Calculated properties

rutile titanium(IV) oxide, vanadium atom occupying a titanium lattice site, charge 0, spin 1/2, about C2v symmetry, nucleus: O with 2 Ti at 1.90 to 1.98 Å and 1 V at 1.96 Å, 1.96 Å from the atom with the most spin, mean of 4 alike by DD-PBE0 on HSE06 geometries (remark: its structure isn't quite that of the measured centre) → isotropic hyperfine parameter a for ¹⁷O 3.48 MHz, anisotropic part b of the ¹⁷O hyperfine interaction (A∥ = a$_{iso}$ + 2b) -3.83 MHz, electric quadrupole interaction constant eQV_zz/h of O-17 -1.83 MHz, atomic spin population (Voronoi partitioning) 0.013 electrons
theta-aluminum(III) oxide, pair made of a silicon atom occupying an aluminum lattice site and a silicon atom occupying an aluminum lattice site, charge +1, spin 1/2, on the Al site with 4 O at a mean 1.77 Å and the Al site with 4 O at a mean 1.77 Å, about Cs symmetry, nucleus: O with 1 Si at 1.67 Å and 2 Al at 1.92 Å, 1.67 Å from the atom with the most spin, mean of 2 alike by r²SCAN on HSE06 geometries (remark: this charge is never the stable one; in a test radical the isotropic part was over 25% off the all-electron value) → isotropic hyperfine parameter a for ¹⁷O -73.1 MHz, anisotropic part b of the ¹⁷O hyperfine interaction (A∥ = a$_{iso}$ + 2b) -7.43 MHz
argutite (germanium(IV) oxide), gold atom occupying a germanium lattice site, charge 0, spin 1/2, about C2h symmetry, nucleus: O with 3 Ge at 1.88 to 1.90 Å, 4.34 Å from the atom with the most spin, mean of 2 alike by PBEsol on HSE06 geometries → isotropic hyperfine parameter a for ¹⁷O -10.1 MHz, anisotropic part b of the ¹⁷O hyperfine interaction (A∥ = a$_{iso}$ + 2b) -1.13 MHz, electric quadrupole interaction constant eQV_zz/h of O-17 7.90 MHz, atomic spin population (Voronoi partitioning) 0.007 electrons
m-zirconium(IV) oxide, pair made of a calcium atom occupying a zirconium lattice site and a fluorine atom occupying an oxygen lattice site, charge 0, spin 1/2, on the O site with 3 Zr at a mean 2.09 Å, about C1 symmetry, nucleus: O with 2 Zr at 2.06 to 2.14 Å, 1 O at 2.13 Å and 1 Ca at 2.36 Å, with the most spin by DD-PBE0 on HSE06 geometries (remark: this charge is never the stable one) → isotropic hyperfine parameter a for ¹⁷O -43.4 MHz, anisotropic part b of the ¹⁷O hyperfine interaction (A∥ = a$_{iso}$ + 2b) -94.9 MHz, electric quadrupole interaction constant eQV_zz/h of O-17 -10.4 MHz, atomic spin population (Voronoi partitioning) 0.601 electrons